| Crystal | Theory | Remark | Result |
|---|---|---|---|
| a-HfO2 with a crystalline Os3Cu overlayer, with 2 O/nm² at the interface | r²SCAN with HSE06 band edges | a learned potential made the glass; doubtful | Schottky barrier Φ_p 2.995 eV |
| a-ZrO2 with a crystalline VAlN2 overlayer, with 7 O/nm² at the interface | r²SCAN with HSE06 band edges | a learned potential made the glass; doubtful | Schottky barrier Φ_p 2.942 eV |
| crystalline Cd3Al on amorphous Al2O3 | r²SCAN with HSE06 band edges | a learned potential made the glass; doubtful | Schottky barrier Φ_p 4.572 eV |
| Al3Zr on amorphous SiO2 | r²SCAN with HSE06 band edges | a learned potential made the glass; doubtful | Schottky barrier Φ_p 5.211 eV |
| a-Al2O3 with a Rh3Ti overlayer | r²SCAN with HSE06 band edges | a learned potential made the glass; doubtful | Schottky barrier Φ_p 3.917 eV |
| a-SiO2 with a Ti3W overlayer | r²SCAN with HSE06 band edges | a learned potential made the glass; doubtful | Schottky barrier Φ_p 5.496 eV |
| a-B2Hf2O7 on top of GaN | r²SCAN with hybrid band edges | a learned potential made the glass | valence band discontinuity (barrier for holes) 1.374 eV |
| a-Al2O3 with a crystalline Zr3Mg overlayer | r²SCAN with HSE06 band edges | a learned potential made the glass; doubtful | Schottky barrier Φ_p 4.554 eV |
| a-Sc0.7Nb0.3O1.8 on top of GaN | r²SCAN with hybrid band edges | a learned potential made the glass | valence band discontinuity (barrier for holes) 1.077 eV |
| Zr2InN (0001) [P63/mmc]/Bi2SiO5 (100) [Cmc21] | r²SCAN+rVV10 with HSE06 band edges | this method failed a lab check: a barrier's change between two metals on one substrate | Schottky barrier Φ_p 2.41 eV |
| a-Zn0.6Al0.4O0.73N0.31 on top of 4H-SiC | r²SCAN with hybrid band edges | a learned potential made the glass | valence band discontinuity (barrier for holes) 1.279 eV |
| NbAu2 (11-20) [P6/mmm]/PbS (100) [Fm-3m] | r²SCAN+rVV10 with HSE06 band edges | this method failed a lab check: a barrier's change between two metals on one substrate | Schottky barrier Φ_p 0.27 eV |